ordered Hg<sub>0.75</sub>Zn<sub>0.25</sub>Se<sub>0.5</sub>Te<sub>0.5</sub> (space group #160) by GGA-PBEsol → shear modulus (VRH average) 15.83 GPa, isotropic Young's modulus in the Voigt–Reuss–Hill (VRH) scheme 42.78 GPa, elastic stiffness coefficient c<sub>11</sub> 73.06 GPa, elastic stiffness coefficient c<sub>12</sub> 36.79 GPa, elastic stiffness coefficient c<sub>13</sub> 33.11 GPa, elastic stiffness coefficient c<sub>33</sub> 80.66 GPa
cobalt aluminum antimonide (CoAlSb) (space group #216) by SevenNet-l3i5 (machine-learned potential) → shear modulus (VRH average) 35.05 GPa, isotropic Young's modulus in the Voigt–Reuss–Hill (VRH) scheme 95.79 GPa, elastic stiffness coefficient c<sub>11</sub> 160.1 GPa, elastic stiffness coefficient c<sub>12</sub> 99.44 GPa, elastic stiffness coefficient c<sub>44</sub> 38.58 GPa, Poisson's ratio (Voigt–Reuss–Hill average) 0.367
RbGaPH (space group P3m1) by PET-MAD-S 1.6 (machine-learned potential) → shear modulus (VRH average) 26.65 GPa, isotropic Young's modulus in the Voigt–Reuss–Hill (VRH) scheme 65.75 GPa, elastic stiffness coefficient c<sub>11</sub> 97.91 GPa, elastic stiffness coefficient c<sub>12</sub> 23.68 GPa, elastic stiffness coefficient c<sub>13</sub> 23.74 GPa, elastic stiffness coefficient c<sub>33</sub> 50.05 GPa
ordered Ba<sub>0.5</sub>Ca<sub>1.5</sub>Zn (space group #99) by r2SCAN meta-GGA → shear modulus (VRH average) 14.70 GPa, isotropic Young's modulus in the Voigt–Reuss–Hill (VRH) scheme 36.24 GPa, elastic stiffness coefficient c<sub>11</sub> 45.34 GPa, elastic stiffness coefficient c<sub>12</sub> 10.44 GPa, elastic stiffness coefficient c<sub>13</sub> 13.91 GPa, elastic stiffness coefficient c<sub>33</sub> 36.82 GPa
PdAu<sub>2</sub>Cu<sub>9</sub> intermetallic (space group #164) by MACE-MPA-0 (machine-learned potential) → shear modulus (VRH average) 49.85 GPa, isotropic Young's modulus in the Voigt–Reuss–Hill (VRH) scheme 133.4 GPa, elastic stiffness coefficient c<sub>11</sub> 220.8 GPa, elastic stiffness coefficient c<sub>12</sub> 103.7 GPa, elastic stiffness coefficient c<sub>13</sub> 88.59 GPa, elastic stiffness coefficient c<sub>33</sub> 235.5 GPa
CsAgSeF6 (space group P312) by GGA-PBEsol → shear modulus (VRH average) 6.03 GPa, isotropic Young's modulus in the Voigt–Reuss–Hill (VRH) scheme 16.53 GPa, elastic stiffness coefficient c<sub>11</sub> 38.73 GPa, elastic stiffness coefficient c<sub>12</sub> 29.66 GPa, elastic stiffness coefficient c<sub>13</sub> 13.86 GPa
FeGa intermetallic (space group #191) by HISS (remark: doubtful) → shear modulus (VRH average) 58.68 GPa, isotropic Young's modulus in the Voigt–Reuss–Hill (VRH) scheme 145.6 GPa, elastic stiffness coefficient c<sub>11</sub> 220.6 GPa, elastic stiffness coefficient c<sub>12</sub> 54.67 GPa, elastic stiffness coefficient c<sub>13</sub> 19.61 GPa, elastic stiffness coefficient c<sub>33</sub> 214.7 GPa
HgAg<sub>2</sub>SiS<sub>4</sub> (space group #31) by MACE-MPA-0 (machine-learned potential) → shear modulus (VRH average) 14.23 GPa, isotropic Young's modulus in the Voigt–Reuss–Hill (VRH) scheme 38.99 GPa, Poisson's ratio (Voigt–Reuss–Hill average) 0.370, isotropic aggregate V<sub>P</sub> 3.666 km/s, polycrystalline transverse sound velocity 1.666 km/s, Debye temperature Θ<sub>D</sub> from the average sound velocity 196.1 K
ordered Mg<sub>0.2</sub>Cd<sub>0.8</sub>Se<sub>0.2</sub>S<sub>0.8</sub> (space group #82) by PET-OMAD-S+D3(BJ) (machine-learned potential) → shear modulus (VRH average) 15.16 GPa, isotropic Young's modulus in the Voigt–Reuss–Hill (VRH) scheme 42.02 GPa, elastic stiffness coefficient c<sub>11</sub> 77.83 GPa, elastic stiffness coefficient c<sub>12</sub> 51.07 GPa, elastic stiffness coefficient c<sub>13</sub> 56.08 GPa, elastic stiffness coefficient c<sub>33</sub> 71.73 GPa
Ge<sub>3</sub>S<sub>5</sub>Se (space group #8) by rVV10 → shear modulus (VRH average) 21.67 GPa, isotropic Young's modulus in the Voigt–Reuss–Hill (VRH) scheme 55.09 GPa, Poisson's ratio (Voigt–Reuss–Hill average) 0.272
ordered NaMgSb<sub>0.5</sub>P<sub>0.5</sub> (space group #129), 2 + 2 superlattice by PET-OMat-S (machine-learned potential) → shear modulus (VRH average) 17.89 GPa, isotropic Young's modulus in the Voigt–Reuss–Hill (VRH) scheme 45.16 GPa, elastic stiffness coefficient c<sub>11</sub> 68.61 GPa, elastic stiffness coefficient c<sub>12</sub> 6.22 GPa, elastic stiffness coefficient c<sub>13</sub> 19.27 GPa, elastic stiffness coefficient c<sub>33</sub> 57.71 GPa
ordered Mg<sub>0.8</sub>Cd<sub>0.2</sub>O (space group #87) by GGA-PBEsol → shear modulus (VRH average) 98.58 GPa, isotropic Young's modulus in the Voigt–Reuss–Hill (VRH) scheme 244.1 GPa, elastic stiffness coefficient c<sub>11</sub> 273.8 GPa, elastic stiffness coefficient c<sub>12</sub> 92.06 GPa, elastic stiffness coefficient c<sub>13</sub> 100.8 GPa
RhPtZnCd intermetallic (space group #47) by PET-MAD-S 1.6 (machine-learned potential) → shear modulus (VRH average) 55.30 GPa, isotropic Young's modulus in the Voigt–Reuss–Hill (VRH) scheme 148.8 GPa, Poisson's ratio (Voigt–Reuss–Hill average) 0.345, isotropic aggregate V<sub>P</sub> 4.255 km/s, polycrystalline transverse sound velocity 2.067 km/s, Debye temperature Θ<sub>D</sub> from the average sound velocity 278.8 K
Ti2WCu (space group Fm-3m) by PET-OMat-S (machine-learned potential) → shear modulus (VRH average) 53.65 GPa, isotropic Young's modulus in the Voigt–Reuss–Hill (VRH) scheme 143.5 GPa, elastic stiffness coefficient c<sub>11</sub> 205.0 GPa, elastic stiffness coefficient c<sub>12</sub> 118.3 GPa, elastic stiffness coefficient c<sub>44</sub> 61.89 GPa, Poisson's ratio (Voigt–Reuss–Hill average) 0.338
Li<sub>2</sub>MgSiSe<sub>4</sub> (space group #121) by PET-OMAD-S (machine-learned potential) → shear modulus (VRH average) 14.91 GPa, isotropic Young's modulus in the Voigt–Reuss–Hill (VRH) scheme 39.47 GPa, elastic stiffness coefficient c<sub>11</sub> 55.58 GPa, elastic stiffness coefficient c<sub>12</sub> 35.56 GPa, elastic stiffness coefficient c<sub>13</sub> 27.62 GPa, elastic stiffness coefficient c<sub>33</sub> 46.10 GPa
Y<sub>2</sub>SiSe (space group #123) by PET-OMAD-S (machine-learned potential) → shear modulus (VRH average) 43.31 GPa, isotropic Young's modulus in the Voigt–Reuss–Hill (VRH) scheme 108.5 GPa, elastic stiffness coefficient c<sub>11</sub> 119.5 GPa, elastic stiffness coefficient c<sub>12</sub> 78.06 GPa, elastic stiffness coefficient c<sub>13</sub> 16.93 GPa, elastic stiffness coefficient c<sub>33</sub> 195.9 GPa
wurtzite AlP (space group P63mc) by GGA-PBEsol → shear modulus (VRH average) 44.30 GPa, isotropic Young's modulus in the Voigt–Reuss–Hill (VRH) scheme 113.6 GPa, elastic stiffness coefficient c<sub>11</sub> 152.2 GPa, elastic stiffness coefficient c<sub>12</sub> 60.99 GPa, elastic stiffness coefficient c<sub>13</sub> 45.78 GPa, elastic stiffness coefficient c<sub>33</sub> 172.3 GPa
francium lutetium sulfide (FrLuS<sub>2</sub>) (space group #194) by PET-MAD-S 1.6+D3(BJ) (machine-learned potential) → shear modulus (VRH average) 25.97 GPa, isotropic Young's modulus in the Voigt–Reuss–Hill (VRH) scheme 65.72 GPa, elastic stiffness coefficient c<sub>11</sub> 85.74 GPa, elastic stiffness coefficient c<sub>12</sub> 27.71 GPa, elastic stiffness coefficient c<sub>13</sub> 21.24 GPa, elastic stiffness coefficient c<sub>33</sub> 109.1 GPa
ordered InSb<sub>0.75</sub>P<sub>0.25</sub> (space group #8) by GGA-PBEsol → shear modulus (VRH average) 21.32 GPa, isotropic Young's modulus in the Voigt–Reuss–Hill (VRH) scheme 55.48 GPa, Poisson's ratio (Voigt–Reuss–Hill average) 0.301, H<sub>V</sub> (empirical estimate) 3.220 GPa, isotropic aggregate V<sub>P</sub> 3.682 km/s, polycrystalline transverse sound velocity 1.964 km/s
In3GaS4Te2 (space group P1) by GGA-PBEsol → shear modulus (VRH average) 11.35 GPa, isotropic Young's modulus in the Voigt–Reuss–Hill (VRH) scheme 28.79 GPa, highest Gamma-point phonon wavenumber of the calculated cell 368.3 cm^-1, mixing energy relative to Ga<sub>2</sub>S<sub>2</sub>Te and In<sub>2</sub>S<sub>2</sub>Te in the Cc structure 3.719 meV/atom, Poisson's ratio (Voigt–Reuss–Hill average) 0.268, isotropic aggregate V<sub>P</sub> 2.786 km/s
YLu<sub>3</sub>Al<sub>4</sub> intermetallic (space group #229) by PET-OMat-S (machine-learned potential) → shear modulus (VRH average) 30.40 GPa, isotropic Young's modulus in the Voigt–Reuss–Hill (VRH) scheme 79.19 GPa, highest Gamma-point phonon wavenumber of the calculated cell 275.0 cm^-1, mixing energy relative to YAl and LuAl in the Pm-3m structure 2.226 meV/atom, Poisson's ratio (Voigt–Reuss–Hill average) 0.302
scandium aluminum antimonide (Sc<sub>5</sub>AlSb<sub>6</sub>) (space group #146) by MACE-MPA-0 (machine-learned potential) → shear modulus (VRH average) 12.50 GPa, isotropic Young's modulus in the Voigt–Reuss–Hill (VRH) scheme 34.65 GPa, elastic stiffness coefficient c<sub>11</sub> 68.10 GPa, elastic stiffness coefficient c<sub>12</sub> 53.38 GPa, elastic stiffness coefficient c<sub>13</sub> 30.89 GPa, elastic stiffness coefficient c<sub>33</sub> 89.66 GPa
TiAu<sub>3</sub>In<sub>2</sub> intermetallic (space group #123) by MACE-MPA-0 (machine-learned potential) → shear modulus (VRH average) 10.44 GPa, isotropic Young's modulus in the Voigt–Reuss–Hill (VRH) scheme 30.00 GPa, elastic stiffness coefficient c<sub>11</sub> 89.54 GPa, elastic stiffness coefficient c<sub>12</sub> 74.60 GPa, elastic stiffness coefficient c<sub>13</sub> 74.95 GPa, elastic stiffness coefficient c<sub>33</sub> 81.15 GPa
ordered Ba<sub>0.5</sub>Ca<sub>0.5</sub>PdO<sub>3</sub> (space group #38) by GGA-PBEsol → shear modulus (VRH average) 62.66 GPa, isotropic Young's modulus in the Voigt–Reuss–Hill (VRH) scheme 164.1 GPa, Poisson's ratio (Voigt–Reuss–Hill average) 0.310, isotropic aggregate V<sub>P</sub> 5.859 km/s, polycrystalline transverse sound velocity 3.075 km/s
Ruddlesden–Popper Sr3Ti2O7 (space group I4/mmm) by GGA-PBEsol → shear modulus (VRH average) 89.98 GPa, isotropic Young's modulus in the Voigt–Reuss–Hill (VRH) scheme 225.5 GPa, elastic stiffness coefficient c<sub>11</sub> 291.3 GPa, elastic stiffness coefficient c<sub>12</sub> 78.87 GPa, elastic stiffness coefficient c<sub>13</sub> 89.68 GPa
L11 PtPd (space group R-3m) by PET-OMAD-S (machine-learned potential) → shear modulus (VRH average) 52.74 GPa, isotropic Young's modulus in the Voigt–Reuss–Hill (VRH) scheme 147.4 GPa, elastic stiffness coefficient c<sub>11</sub> 337.4 GPa, elastic stiffness coefficient c<sub>12</sub> 198.6 GPa, elastic stiffness coefficient c<sub>13</sub> 185.6 GPa, elastic stiffness coefficient c<sub>33</sub> 336.4 GPa
potassium lanthanum selenide (KLaSe<sub>2</sub>) (space group #164) by PET-OMAD-S (machine-learned potential) → shear modulus (VRH average) 14.28 GPa, isotropic Young's modulus in the Voigt–Reuss–Hill (VRH) scheme 36.81 GPa, elastic stiffness coefficient c<sub>11</sub> 48.40 GPa, elastic stiffness coefficient c<sub>12</sub> 23.38 GPa, elastic stiffness coefficient c<sub>13</sub> 14.74 GPa, elastic stiffness coefficient c<sub>33</sub> 59.24 GPa
scandium yttrium aluminum nitride (Sc<sub>3</sub>Y<sub>2</sub>Al<sub>2</sub>N<sub>7</sub>) (space group #166) by PET-OMat-S (machine-learned potential) → shear modulus (VRH average) 114.0 GPa, isotropic Young's modulus in the Voigt–Reuss–Hill (VRH) scheme 284.5 GPa, elastic stiffness coefficient c<sub>11</sub> 354.2 GPa, elastic stiffness coefficient c<sub>12</sub> 121.5 GPa, elastic stiffness coefficient c<sub>13</sub> 82.29 GPa, elastic stiffness coefficient c<sub>33</sub> 407.5 GPa
ordered Hf<sub>0.5</sub>Zr<sub>0.5</sub>PtS<sub>4</sub> (space group #12) by PET-OMat-S+D3(BJ) (machine-learned potential) → shear modulus (VRH average) 33.09 GPa, isotropic Young's modulus in the Voigt–Reuss–Hill (VRH) scheme 80.38 GPa, highest Gamma-point phonon wavenumber of the calculated cell 348.9 cm^-1, mixing energy relative to HfPtS<sub>4</sub> and ZrPtS<sub>4</sub> in the P-3m1 structure 0.306 meV/atom, Poisson's ratio (Voigt–Reuss–Hill average) 0.214
rubidium lithium selenide (RbLiSe) (space group #187) by PET-OMat-S+D3(BJ) (machine-learned potential) → shear modulus (VRH average) 15.77 GPa, isotropic Young's modulus in the Voigt–Reuss–Hill (VRH) scheme 38.78 GPa, elastic stiffness coefficient c<sub>11</sub> 51.49 GPa, elastic stiffness coefficient c<sub>12</sub> 17.28 GPa, elastic stiffness coefficient c<sub>13</sub> 9.53 GPa, elastic stiffness coefficient c<sub>33</sub> 41.94 GPa
ordered In<sub>0.4</sub>Ga<sub>0.4</sub>Al<sub>0.2</sub>Sb (space group #160) by PET-OMAD-S (machine-learned potential) → shear modulus (VRH average) 23.04 GPa, isotropic Young's modulus in the Voigt–Reuss–Hill (VRH) scheme 58.71 GPa, elastic stiffness coefficient c<sub>11</sub> 77.50 GPa, elastic stiffness coefficient c<sub>12</sub> 26.57 GPa, elastic stiffness coefficient c<sub>13</sub> 23.87 GPa, elastic stiffness coefficient c<sub>33</sub> 87.01 GPa
Zr2WIn (space group P4/mmm) by PET-OMat-S (machine-learned potential) → shear modulus (VRH average) 50.50 GPa, isotropic Young's modulus in the Voigt–Reuss–Hill (VRH) scheme 132.2 GPa, elastic stiffness coefficient c<sub>11</sub> 193.8 GPa, elastic stiffness coefficient c<sub>12</sub> 97.58 GPa, elastic stiffness coefficient c<sub>13</sub> 87.73 GPa, elastic stiffness coefficient c<sub>33</sub> 130.4 GPa